Calculated properties

When the Σ9(221)[1-10] STGB in CsCl-type NiAl with Ru substituted for Al (boundary loaded with 1.35 solute atoms per nm²) is calculated with PBEsol (remark: not checked against measurements; a lower structure may exist), the segregation energy from the same sort of site in bulk NiAl (negative if bound) (most stable site) is -0.80 eV.